First-principles data

Within optB88-vdW, the (010) surface plane of LiAlSe₂ (lithium aluminum selenide) in Pna2₁ (16.5 Å thick film) is found to have an ionization energy of 6.21 eV.
Within LDA, HgP₂ (001) in P4₃2₁2 (9.8 Å thick film) is found to have an ionization energy of 4.86 eV.
SrCuBi (11-20) in R3m (9.1 Å thick film) was studied in r²SCAN+SOC, where its ionization energy equals 3.30 eV.
Within LDA, the (010) surface of Bi2S2Se in Immm (5.5 Å film) is found to have an ionization energy of 5.55 eV.